* bcc elemental iron in Im-3m, +2% biaxial strain in the (001) plane: DFT (LDA) D(E) averaged from about 0.2 eV below to about 0.2 eV above EF 1.056 states/eV per atom, average Fermi velocity 4.089 10⁵ m/s, spin polarization P close to the Fermi level 32.25 %, maximum atom-resolved spin moment 1.951 μ_B, energy relative to the unstrained structure 8.494 meV/atom, average in-plane normal stress (+ tensile, − compressive) 6.647 GPa; vs expt.: unstrained Fe (bcc, Im-3m): ordered moment 2.2 μB (for Fe, 0 K, neutron diffraction)
* trigonal AlMoN2 in P-3m1, on the lattice of VMoN2: DFT (PBEsol) D(E) averaged from about 0.2 eV below to about 0.2 eV above EF 0.270 states/eV per atom, average Fermi velocity 6.163 10⁵ m/s
* Ir4ZnAlB4 in C2/m: DFT (PBE) D(E) averaged from about 0.2 eV below to about 0.2 eV above EF 0.213 states/eV per atom
* rhombohedral TiBiRu2O6 in R3: DFT (PBEsol) D(E) averaged from about 0.2 eV below to about 0.2 eV above EF 0.698 states/eV per atom
* rhombohedral tetraindium triselenide in R-3m, on the lattice of Bi4Se3: PW91 D(E) averaged from about 0.2 eV below to about 0.2 eV above EF 0.431 states/eV per atom
* hexagonal CrNbSe4 in P-6m2: rev-vdW-DF2 (remark: doubtful) D(E) averaged from about 0.2 eV below to about 0.2 eV above EF 0.534 states/eV per atom
* eta-AuSn4 in Ccce: DFT (r2SCAN) D(E) averaged from about 0.2 eV below to about 0.2 eV above EF 0.411 states/eV per atom
* tetragonal BaSrNb2O6 in P4/mmm, +6.75% shear strain between [110] and [001]: DFT (PBE) D(E) averaged from about 0.2 eV below to about 0.2 eV above EF 0.258 states/eV per atom